* Sc3Zr2PbB8Bi [P3m1]: r2SCAN D_calc 6.70 g/cm3, E_coh 6.01 eV per atom, N(EF) 0.33 per eV per atom